RPBE on rescaled r2SCAN geometries gives a freestanding 1.8 nm (100) film of hafnium nitride [Fm-3m] (number of atomic layers: 8, T: 300 K, transport axis: [011]) (remark: not checked against measurements) a width-normalised ballistic conductance for a chemical potential shift of -0.2 eV of 22.2 G₀/nm, a width-normalised ballistic conductance for a chemical potential shift of -0.1 eV of 22.3 G₀/nm, a width-normalised ballistic conductance for a chemical potential shift of +0.1 eV of 22.6 G₀/nm and a width-normalised ballistic conductance for a chemical potential shift of +0.2 eV of 23.4 G₀/nm.
r2SCAN+rVV10 predicts that the ligand transfer F* + Si(CH3)3(NMe2) → NMe2* + SiF(CH3)3, which hands NMe2 to a top Al atom (originally bonded to 4 F and 2 O) on AlOF in the amorphous phase (1.39 nm² slab cell) (remark: one site of one small amorphous model; the starting site has a lower form) has a change in zero-point energy from the adsorbed state to the transition state of -0.03 eV, a zero-point correction to the apparent activation barrier, measured from the separated reactants of -0.03 eV, a zero-point energy change upon adsorption prior to reaction of 0 eV and a change in zero-point energy from the separated reactants to the separated products of 0.00 eV.